First-principles data

formula  space group  system  theory  remark  computed smallest direct gap [eV]
ZnMoN2(11-20)  P6_3/mmc  t_film = 7.2 Å  DFT (r2SCAN)  doubtful: the gap is so narrow that the bands may be crossed or inverted  0.109